DFT results

* H-covered Ge(001)-2×1, with its top layer of Si, gain peak (mostly the Si-H stretch of SiH bonded to two Ge) in the infrared difference spectrum (after less before, reacting groups only, field normal to the surface, 20 cm-1 line width) of the step H* + H* → H2(g) (with both atoms from the first of two neighbouring top atoms that aren't dimerised (SiH-H and SiH-H); each site atom also has an outer H), 2.6 nm² cell: r2SCAN+rVV10 (remark: the product may have lower forms) harmonic vibrational frequency 2168 cm⁻¹
* AlN(10-10) with NH2 and H coadsorbed one per site on all first-layer Al and N atoms respectively, band of the symmetric C-H stretch of CH3 bonded to Si (3 modes per cell) at the reacting site after the step N-H* + SiMe3(NMe2) → N-SiMe3* + HNMe2, 0.9 nm² per periodic cell: rev-vdW-DF2 (remark: the product may have lower forms) intensity-weighted average harmonic wavenumber 2926 cm⁻¹
* clean 2×1-reconstructed Si(001) surface, band of the antisymmetric Ge-Si stretch of SiH2 bonded to two Ge (one mode per cell) at the reacting site after the step SiH2(g) → SiH2* (at the two atoms of one dimer (bare Ge and bare Ge)), 2.4 nm² per periodic cell: GGA-PBEsol (remark: the product may have lower forms; less sure, as it couples to atoms that were held) harmonic vibrational frequency 305 cm⁻¹
* monoclinic InGaZnO4 (P2/m), pair made of an O monovacancy and a Si-for-Ga substitution, Ga and Zn ordered in rows, charge +1, C1 but nearly Cs symmetry, local vibrational mode: the 3rd highest of 4: RPBE at r2SCAN's lattice (remark: its lab check passed, but had no case like this) harmonic frequency 862 cm⁻¹
* a-SiO2 with 4.1 surface OH sites per nm², band of the bend of CH bonded to two C and Hf (the 5th highest in wavenumber of 5 such; 3 modes per cell) at the reacting site before the step O-H* + O-Hf(C5H5)(NMe2)2* → (O)2Hf(C5H5)(NMe2)* + HNMe2 (earlier: HfCp(NMe2)3 binds at O-H and loses NMe2 as HNMe2), 1.5 nm² per periodic cell: r2SCAN+rVV10 (remark: such values missed their lab check in r2SCAN+rVV10; one small patch, and a learned potential made the glass) intensity-weighted average harmonic wavenumber 822 cm⁻¹, harmonic frequency with H replaced by D 633 cm⁻¹
* hydroxylated monoclinic HfO2(-111) slab carrying 2.3 bridging and 2.3 terminal OH groups per square nanometer, band of the symmetric C-H stretch of CH3 bonded to Si (3 modes per cell) at the reacting site after the step O-H* + SiMe3(NMe2) → O-SiMe3* + HNMe2, 1.3 nm² per periodic cell: GGA-PBEsol (remark: such values missed their lab check in r2SCAN+rVV10; the product may have lower forms) intensity-weighted average harmonic wavenumber 2939 cm⁻¹
* (0001) surface of β-Si3N4 bearing 6.0 NH2 and 6.0 NH per square nanometer, band of the symmetric N-C stretch of CH3 bonded to N (mixed with the rock of CH3 bonded to N; 2 modes per cell) at the reacting site after the step N-H* + HfCp(NMe2)3 → N-Hf(C5H5)(NMe2)2* + HNMe2, 1.5 nm² per periodic cell: GGA-PBEsol (remark: such values missed their lab check in r2SCAN+rVV10; the product may have lower forms) intensity-weighted average harmonic wavenumber 964 cm⁻¹
* θ-Al2O3 (C2/m), pair made of H in an interstitial position and a F-for-O substitution, charge 0, at a 3-fold site of O, C1 symmetry, local vibrational mode: the highest of 3, mainly a stretch of Al-H: PBEsol at r2SCAN's lattice (remark: rough, as the stretch pulls hard on its neighbours) harmonic frequency 1921 cm⁻¹
* beta-Ga2O3 (C2/m), interstitial N, charge +2, C1 symmetry, local vibrational mode: the 2nd highest of 2: r2SCAN meta-GGA (remark: its lab check passed, but had no case like this) harmonic frequency 945 cm⁻¹, harmonic LVM frequency (defect nitrogen as ¹⁵N instead of ¹⁴N) 924 cm⁻¹, harmonic wavenumber after ¹⁶O → ¹⁸O isotopic substitution of one oxygen atom 1.39 Å from the defect's nitrogen 934 cm⁻¹
* gaseous InClI⁻, singlet, anion of: chloroiodoindium: ωB97X-D3(BJ) harmonic normal-mode frequency no. 1 of 3 counted from the lowest 68 cm⁻¹, harmonic normal-mode frequency no. 2 of 3 counted from the lowest 145 cm⁻¹, harmonic normal-mode frequency no. 3 of 3 counted from the lowest 248 cm⁻¹
* 4H-SiC, pair made of the C self-interstitial and a B-for-Si substitution, 4H polytype, charge +1, Cs symmetry, local vibrational mode: the 3rd highest of 5: PBEsol at r2SCAN's lattice harmonic frequency 1083 cm⁻¹
* c-In2O3, pair made of H in an interstitial position and a C-for-O substitution, charge +1, C1 symmetry, local vibrational mode: the highest of 6, mainly a stretch of C-H: HSE06 at r2SCAN's lattice harmonic frequency 2894 cm⁻¹
* gaseous MoF2Cl⁺, triplet, cation of: chlorodifluoromolybdenum: ωB97X-D3(BJ) harmonic normal-mode frequency no. 1 of 6 counted from the lowest 66 cm⁻¹, harmonic normal-mode frequency no. 2 of 6 counted from the lowest 120 cm⁻¹, harmonic normal-mode frequency no. 3 of 6 counted from the lowest 197 cm⁻¹, harmonic normal-mode frequency no. 4 of 6 counted from the lowest 512 cm⁻¹, harmonic normal-mode frequency no. 5 of 6 counted from the lowest 790 cm⁻¹, harmonic normal-mode frequency no. 6 of 6 counted from the lowest 809 cm⁻¹
* zinc-blende SiGe, pair made of H in an interstitial position and a B-for-Ge substitution, an ordered alloy, charge 0, C3v symmetry, local vibrational mode: the 3rd highest of 6: r2SCAN meta-GGA harmonic frequency 532 cm⁻¹, harmonic mode frequency ω (64-site supercell, Brillouin zone sampled at one point) 551 cm⁻¹, ω_harm (defect B: ¹¹B → ¹⁰B) 552 cm⁻¹
* Cu(111) (clean), band of the skeletal bend at CH bonded to two C (mixed with the skeletal bend at C bonded to two C and N; the 3rd highest in wavenumber of 5 such; one mode per cell) at the reacting site after the step aniline → NHPh* + H* (aniline dissociates at a bond to H), 0.9 nm² per periodic cell: r2SCAN+rVV10 (remark: such values missed their lab check in r2SCAN+rVV10; the product may have lower forms) harmonic vibrational frequency 700 cm⁻¹
* molybdenite (MoS2) (P63/mmc), C-for-S substitution, 2H polytype, at the measured lattice, charge 0, C3v symmetry, local vibrational mode: the highest of 2, 2-fold degenerate: r2SCAN meta-GGA harmonic frequency 622 cm⁻¹, harmonic frequency from the reduced set of displacements used to compare functionals 626 cm⁻¹, vibrational frequency in the harmonic approximation with the defect's C labelled as ¹³C rather than ¹²C 599 cm⁻¹